HSE06 gives Y2Cu2O5 (C2/m, No. 12) a magnitude of the largest Cu magnetic moment within atomic spheres of 0.66 Bohr magnetons. r2SCAN gives MoZn7 (Fm-3m, No. 225) a λ at the reflectance dip of 660 nm and a dip reflectivity R_dip of 45 %. r2SCAN gives Zr2Pd2Bi (P4/mbm, No. 127) a λ at the reflectance dip of 630 nm and a dip reflectivity R_dip of 54 %. r²SCAN+rVV10 predicts that K3AcNp2S6 (C2/m, No. 12) has an electron density-of-states effective mass of 0.68 m₀, a Nc at room temperature of 1.4e+19 cm⁻³, an E(next same-spin CB) − E(lowest CB) of 0.42 eV, an opposite-spin CB edge relative to the overall CB minimum of 0.34 eV, an effective mass (holes) of 1.8 m₀ and a hole DOS effective mass of 1.9 m₀. r2SCAN gives LiBeBO3 (P-1) an elastic stiffness C45 of -4.5 GPa, an elastic stiffness C46 of -17.9 GPa and an elastic stiffness C56 of -1.0 GPa. r2SCAN predicts that YZrCu4 (Pmmm) has an average Bader charge of Y of 1.60 e, an average Bader charge of Zr of 1.52 e and an average Bader charge of Cu of -0.78 e. r2SCAN predicts that Ni7Ga3 (C2/m, No. 12) (remark: metallic, and in good metals electrons carry most of the heat) has a K/G of 2.49, a longitudinal acoustic velocity of 5.74 km s⁻¹, a transverse elastic wave velocity vt of 2.93 km s⁻¹, an average speed of sound of 3.28 km s⁻¹, a Debye temperature TD of 437 K and a lower limit of lattice thermal conductivity of 1.3 W m-1 K-1. r²SCAN+rVV10 gives Cs2Bi2USe6 (C2/m, No. 12) an atomic volume of 36 A^3/atom. r²SCAN+U gives AlCrNbO6 (P42nm, No. 102) an electron effective mass in the ab plane of 6.8 m₀ and a conduction-band effective mass along c of 4.6 m₀. r²SCAN+rVV10 gives SnGe4Te5 (Immm) a λ at the reflectance dip of 550 nm and a dip reflectivity R_dip of 77 %. GW (G₀W₀@r²SCAN) gives LiMgAlF6 (P321, No. 150) a calculated smallest direct gap of 13.58 eV, a QP weight at the VBM of 0.84 and a CBM quasiparticle weight Z of 0.90. r2SCAN predicts that RuTe2 (Pa-3) has an energy separation between the two highest valence bands of 0.00 eV. r2SCAN gives CaCu2In (Pnma, No. 62) a reflectivity at 450 nm of 59 %, a reflectivity at 550 nm of 66 %, a reflectivity at 633 nm of 66 % and a reflectivity at 650 nm of 66 %. HSE06 gives Ba2LaTaO6 (P21/c, No. 14) a calculated smallest direct gap of 5.20 eV, a calculated band gap in the presence of spin-orbit coupling of 5.08 eV and a calculated smallest direct gap including spin–orbit coupling (SOC) of 5.18 eV. r2SCAN gives Cu4AgAu3 (I4/mmm, No. 139) a DOS(EF) (with SOC) of 0.29 per eV per atom. r2SCAN gives Ni3Ga7 (Im-3m, No. 229) a volume-normalized absorption cross section of a small nanosphere in water (400–700 nm) of 9.7 μm²/μm³ and a volume-normalized absorption cross section of a small nanosphere in water (700–1350 nm) of 4.3 μm²/μm³. r2SCAN predicts that Ca2Au5Zn5 (Pmmm, No. 47) has a CIELAB lightness of 88, a CIE a* of 0.00, a b* value of 9 and a chroma in the CIE L*a*b* colour space of 9. r2SCAN gives LaTaAsO (P4/nmm, No. 129) a number of 4s electrons per arsenic atom in filled states of 1.6, a centroid of the occupied As 4s PDOS (EF = 0) of -11.13 eV, a number of 4p electrons per arsenic atom in filled states of 3.7, a centroid of the occupied As 4p PDOS (EF = 0) of -3.13 eV, a number of 2p electrons per oxygen atom in filled states of 4.7 and a centroid of the occupied O 2p PDOS (EF = 0) of -3.63 eV. r2SCAN gives Ca6Pd2Au (Immm, No. 71) an atomic volume of 28 A^3/atom. r²SCAN+rVV10 predicts that C12H19Ga (P-1, No. 2) has an effective mass of holes at 4° to the b-axis of 6.8 m₀, a mh at 4° to the (100) plane normal of 13 m₀ and a hole effective mass at 3 degrees from the crystallographic c direction of 26 m₀. HSE06 predicts that LaPr2NdN4 (P2/m, No. 10) (remark: 4f levels left out) has a calculated smallest direct gap of 0.62 eV. r²SCAN+rVV10 predicts that GaRhSe3 (P21/m, No. 11) has an average Bader charge of Ga of 1.01 e, an average Bader charge of Rh of 0.38 e and an average Bader charge of Se of -0.46 e. r2SCAN gives Ag2Au4Zn (Cmmm, No. 65) a DOS(EF) (with SOC) of 0.27 per eV per atom. r²SCAN+rVV10 gives RhAsS4 (C2/m, No. 12) an EFG Vzz (Rh) of 3.82 ×10²¹ V/m², a Rh-site field-gradient asymmetry parameter of 0.27, an EFG Vzz (As) of -6.53 ×10²¹ V/m², an As-site field-gradient asymmetry parameter of 0.30, a magnitude of CQ(As) of 49.1 MHz and a highest-frequency As NQR line of 24.9 MHz. r²SCAN shifted to the HSE06 gap gives PbHg2TeO6 (R-3, No. 148) a calculated offset of the absorption onset above the band gap of 0.59 eV, a threshold energy for direct absorption of 10 per micrometer of 2.98 eV, a direct optical absorption coefficient α at λ = 589 nm of 0.00 per μm and an ideal solar conversion efficiency of a 0.5 micron thick PV cell without phonon-assisted absorption of 5.0 %. r2SCAN gives Cu2TiSe3 (C2/m, No. 12) a r2SCAN band gap before spin-orbit correction of 0.33 eV. r²SCAN+rVV10 gives K2MnSe3 (C2/c, No. 15) a magnetic moment per atom of 0.5 μB per atom. r2SCAN predicts that Na2Cu2CrS4 (Cm, No. 8) has a formation enthalpy of -0.8 eV per atom. r2SCAN gives Zr6CoBi2 (P-62m, No. 189) a volume-normalized absorption cross section of a small nanosphere in water (400–700 nm) of 14 μm²/μm³ and a volume-normalized absorption cross section of a small nanosphere in water (700–1350 nm) of 4.7 μm²/μm³. r2SCAN predicts that LaAuZn (P-6m2, No. 187) has a shear modulus G of 16.6 GPa, a Young's modulus E of 46.1 GPa, a Poisson's ratio of 0.39, a theoretical density of 9.51 g/cc, a bulk modulus (K) of 63.5 GPa and a universal anisotropic index of 0.49. r2SCAN predicts that Ca3Au7Sn2Ge2 (Imm2, No. 44) has an average Bader charge of Ca of 1.45 e, an average Bader charge of Au of -0.68 e, an average Bader charge of Sn of 0.26 e and an average Bader charge of Ge of -0.05 e. r²SCAN+rVV10 gives Na5InSe4 (P21/m, No. 11) a formation enthalpy of -1.2 eV per atom.